Task: estimate the r²SCAN result for Ti12In2TlSn (space group P-6m2).
Answer: formation energy per atom -0.2 eV atom⁻¹